Computed values

Formula	Symmetry	Case	Theory	Remark	Result
yttrium tetraboride	P4/mbm	Zr_Y center, 1 in 8	PET-OMAD-S (machine-learned potential)	-	substitution energy 0.96 eV
LaPt2Zn2	I4/mmm	-	optB88-vdW	doubtful: it includes the strain energy of another functional's geometry	formation energy -0.83 eV per atom
TaNb2VN4	P3m1	(11-20) face, 4.3 Å film	DFT-PBEsol	-	work function 3.89 eV
W5RuIr4	P4/mmm	(110) face, 7.8 Å film	DFT (r2SCAN)	-	calculated band gap 0.00 eV